First-principles data

Compound, Case, Functional, Remark, Onset of the O K-edge absorption (where the cross-section reaches 0.25 Mb) [eV], Centroid of the O K-edge absorption (over 528 to 548 eV) [eV], Peak energy of the O K-edge absorption (1st of 2 peaks) [eV], Peak energy of the O K-edge absorption (2nd of 2 peaks) [eV]
In2O3 (amorphous), "O atom (neighbours In at 2.07 Å (which has 5 O), In at 2.08 Å (6 O), In at 2.09 Å (5 O)), defect-free, quenched sample 2, 1 eV broadening, energy scale calibrated to ZnO's measured peak", r2SCAN with half a core hole, such values missed their lab check; a learned potential made the glass, 531.29, 538.62, 533.0, 538.7